Simulation summary

Formula, Space group, Theory, E_f [eV per atom]
cubic Laves phase Be2Cu, -, r2SCAN meta-GGA, -0.15
monoclinic MoO8TiW, #4, r²SCAN+rVV10, -2.51